4H-SiC [P63mc], Mg on Si's site next to Mg on Si's site, 4H polytype, charge 0, spin 2, on the hexagonal site of Si and the quasi-cubic site of Si, about C1 symmetry, nucleus: Si with 4 C at 1.84 to 1.88 Å, 3.89 Å from the atom with the most spin; r²SCAN on HSE06 geometries (remark: a state with opposed spins is lower; the ground state is unsure; the isotropic part lacks core polarization); isotropic ²⁹Si hyperfine coupling a 12.0 MHz; axial ²⁹Si hyperfine coupling b (A∥ = a + 2b) 0.23 MHz
diamond cubic Si [Fd-3m], B on Si's site next to Te on Si's site, charge 0, spin 1/2, about Cs symmetry, nucleus: Si with 4 Si at 2.36 Å, 4.5 Å from the atom with the most spin; r²SCAN on HSE06 geometries (remark: the cell is far too small for this state; sensitive to the k-mesh; the isotropic part lacks core polarization); isotropic ²⁹Si hyperfine coupling a -18.9 MHz; axial ²⁹Si hyperfine coupling b (A∥ = a + 2b) 0.14 MHz
beta-Si₃N₄, Hf-for-Si substitution adjacent to antisite Si on the N sublattice (HfSi–SiN), charge -2, spin 1/2, on the N site with 3 Si at a mean 1.74 Å, about C1 symmetry, nucleus: Si with 3 N at 1.75 to 1.87 Å and 1 Si at 2.46 Å, 2.46 Å from the atom with the most spin; PBEsol on HSE06 geometries (remark: the isotropic part lacks core polarization); isotropic ²⁹Si hyperfine coupling a 6.23 MHz; axial ²⁹Si hyperfine coupling b (A∥ = a + 2b) -1.20 MHz
zinc-blende SiGe, B-for-Ge substitution adjacent to a F interstitial defect (B_Ge–Fᵢ), an ordered alloy, charge -1, spin 1/2, about Cs symmetry, nucleus: Si with 4 Ge at 2.35 to 2.40 Å, 2.35 Å from the atom with the most spin; r²SCAN on HSE06 geometries (remark: this charge is never the stable one; probably depends on the cell's size; the isotropic part lacks core polarization); isotropic ²⁹Si hyperfine coupling a -56.8 MHz; axial ²⁹Si hyperfine coupling b (A∥ = a + 2b) -1.42 MHz
sinoite (Si₂N₂O), Al-for-Si substitution adjacent to an Al-for-Si substitution (AlSi–AlSi), charge +1, spin 3/2, about C1 symmetry, nucleus: Si with 1 O at 1.61 Å and 3 N at 1.71 to 1.74 Å, 1.74 Å from the atom with the most spin, mean of 2 alike; DD-PBE0 on HSE06 geometries (remark: the isotropic part lacks core polarization); isotropic ²⁹Si hyperfine coupling a 9.54 MHz; axial ²⁹Si hyperfine coupling b (A∥ = a + 2b) 0.22 MHz
hafnon (HfSiO₄), antisite Si on the Hf sublattice adjacent to antisite Si on the Hf sublattice (SiHf–SiHf), charge +3, spin 3/2, about C1 symmetry, nucleus: Si with 4 O at 1.60 to 1.70 Å, 1.7 Å from the atom with the most spin; HSE06 (remark: the isotropic part lacks core polarization); isotropic ²⁹Si hyperfine coupling a 10.9 MHz; axial ²⁹Si hyperfine coupling b (A∥ = a + 2b) -0.38 MHz